Computed values

formula, space group, case, method, remark, result
monoclinic HfO₂, "P2₁/c, monoclinic", "Mg incorporated on the Hf sublattice, 1 × 10²⁰ cm⁻³ defects in the +1 charge state, 1 unpaired electron each, excluding scattering by free carriers", r²SCAN + T-matrix and Boltzmann transport, "this method missed its lab check on dopants that give free carriers; the defect's scattering is probably a little low; leaves out scattering by the defect's spin or reorientation; the host's anharmonic force constants fit less well than usual; rough, as a distortion around the defect is nearly unstable", mean phonon scattering rate at 1.5 THz due solely to defect-induced IFC changes 61 ns⁻¹; mean phonon scattering rate at 2 THz due solely to defect-induced IFC changes 160 ns⁻¹; mean phonon scattering rate at 3 THz due solely to defect-induced IFC changes 96 ns⁻¹; mean phonon scattering rate at 4 THz due solely to defect-induced IFC changes 100 ns⁻¹; mean phonon scattering rate at 6 THz due solely to defect-induced IFC changes 130 ns⁻¹; mean phonon scattering rate at 8 THz due solely to defect-induced IFC changes 140 ns⁻¹
4H-SiC, -, "Fe incorporated on the C sublattice, 4H, k-site C, charge state +1, 1 unpaired spin, Fe displaced off the site, resembling an interstitial next to a vacancy, free-carrier scattering excluded, 1e20 cm^-3", PBEsol (partly with r²SCAN force constants) + T-matrix and Boltzmann transport, "the same calculation in r2SCAN missed its lab check on dopants that give free carriers; the defect's scattering is probably a little low; leaves out scattering by the defect's spin or reorientation; from a small supercell, whose images affect the defect strongly", mean phonon scattering rate at 2 THz due solely to defect-induced IFC changes 1.2 ns⁻¹; mean phonon scattering rate at 3 THz due solely to defect-induced IFC changes 11 ns⁻¹; mean phonon scattering rate at 4 THz due solely to defect-induced IFC changes 160 ns⁻¹; mean phonon scattering rate at 6 THz due solely to defect-induced IFC changes 150 ns⁻¹; mean phonon scattering rate at 8 THz due solely to defect-induced IFC changes 140 ns⁻¹; mean phonon scattering rate at 12 THz due solely to defect-induced IFC changes 150 ns⁻¹
beta-Ga₂O₃, "C2/m, monoclinic", "C interstitial, charge +4, defect conc. 1E20 cm-3, w/o free-carrier scattering", PBEsol (partly with r²SCAN force constants) + T-matrix and Boltzmann transport, "the same calculation in r2SCAN missed its lab check on dopants that give free carriers; the defect's scattering is probably a little low; the longest shear waves are probably too slow; rough, as a distortion around the defect is nearly unstable", mean phonon scattering rate at 1 THz due solely to defect-induced IFC changes 450 ns⁻¹